Calculated properties

| Compound | System | Functional | Remark | Result |
|---|---|---|---|---|
| amorphous HfO2 bearing 6.7 OH groups per square nanometer | surface Hf atom (bonded to 6 O, and to Cl of the adsorbate; 3.3 Å below the adsorbate-free surface's top heavy atom; one of 2 alike) beside intact adsorbed ZrCl4, surface coverage 0.84 nm⁻² | r²SCAN ΔSCF on r²SCAN+rVV10 geometries | its lab check passed, but had no case like this; one small patch, and a learned potential made the glass; its calibration, in a metal, may not carry over; a bond of the surface opens; less sure for a transition metal in a compound | Hf 4f7/2 XPS binding energy referred to the vacuum level of the surface before adsorption and calibrated to a single measured peak 20.70 eV |
| transition state of the gas-phase ligand exchange Ir(acac)(cod) + AlH3 → IrH(cod) + AlH2(acac) | singlet path, step 2 of 2; acac: acetylacetonate, cod: 1,5-cyclooctadiene | ωB97X-D3(BJ) | - | iridium–oxygen distance for the bond that the reaction cleaves 2.51 angstrom; Mayer bond index of the Ir-O bond that the reaction cleaves 0.14; aluminum–hydrogen distance for the bond that the reaction cleaves 1.80 angstrom; Mayer bond index of the Al-H bond that the reaction cleaves 0.42; Ir–H distance (bond formed in the reaction) 1.72 angstrom; Ir-H Mayer bond order (bond formed by the reaction) 0.53 |